First-principles data

Q: What does r2SCAN+rVV10 give for the reaction O-H* + Zr(NMe2)4 → O-Zr(NMe2)3* + HNMe2 (Zr(NMe2)4 = tetrakis(dimethylamido)zirconium) at a full inhibitor layer of acetic acid (bound by AcOH + OH* → C2H3O2* + H2O; 3.4 per nm²), less one molecule per cell, on amorphous SiO₂ with 4.1×10¹⁴ OH/cm² (in-plane cell area 1.45 nm²) (remark: not checked against measurements; from a constrained structure, not a true saddle; one patch of a glass that a learned potential made; the slab has a lower form)?
A: The ETS − E(separated reactants) is -0.94 eV and the activation barrier from the adsorbed state is 0.07 eV.

Q: What does rev-vdW-DF2//r2SCAN+rVV10 give for the reaction O-H* + Ru(EtCp)2 → O-Ru(EtCp)* + EtCpH (Ru(EtCp)2 = bis(ethylcyclopentadienyl)ruthenium) at a full inhibitor layer of trimethoxy(propyl)silane (bound by Si(nPr)(OMe)3 + H* → SiC5H13O2* + CH4O; 1.6 per nm²) on amorphous Ta₂O₅ with 4.7×10¹⁴ OH/cm² (in-plane cell area 1.27 nm²) (remark: not checked against measurements; an unconfirmed saddle; one patch of a glass that a learned potential made; the slab has a lower form)?
A: The ETS − E(separated reactants) is 0.96 eV, the activation barrier from the adsorbed state is 1.81 eV and the increase in TS energy caused by the inhibitor, relative to the uninhibited surface, each at its best site is 0.69 eV.

Q: What does rev-vdW-DF2//r2SCAN+rVV10 give for the reaction Hf(NMe2)4 → C8H23HfN4* + H* (by C-H scission; Hf(NMe2)4 = tetrakis(dimethylamido)hafnium) at a full inhibitor layer of hexamethyldisilazane (bound by SiMe3(NHSiMe3) → Si2C6H18N* + ½ H2; 2.0 per nm²) on bare tungsten(110) (in-plane cell area 1.48 nm²) (remark: not checked against measurements; an unconfirmed saddle; the inhibitors move aside, over an unknown barrier)?
A: The ETS − E(separated reactants) is 0.85 eV, the activation barrier from the adsorbed state is 1.41 eV and the increase in TS energy caused by the inhibitor, relative to the uninhibited surface, each at its best site is 3.89 eV.

Q: What does HSE06-D3(BJ)//r2SCAN+rVV10 give for the reaction O-H* + HfCp(NMe2)3 → O-Hf(C5H5)(NMe2)2* + HNMe2 (HfCp(NMe2)3 = (cyclopentadienyl)tris(dimethylamido)hafnium) at a full inhibitor layer of acetylacetone (enol) (bound by Hacac + OH* → C5H7O2* + H2O; 3.3 per nm²) on amorphous HfO2 with 6.7 OH per nm² (1.19 nm² cell) (remark: not checked against measurements; a higher saddle may lie on the way; a surface atom is drawn up, over an unknown barrier; an unconfirmed saddle; one patch of a glass that a learned potential made)?
A: The ETS − E(separated reactants) is 1.63 eV, the activation barrier from the adsorbed state is 2.41 eV and the increase in TS energy caused by the inhibitor, relative to the uninhibited surface, each at its best site is 3.38 eV.